We ran r2SCAN on InBiTa2O8 in I-4 and found that its volume per atom is 12.4 Å³ per atom.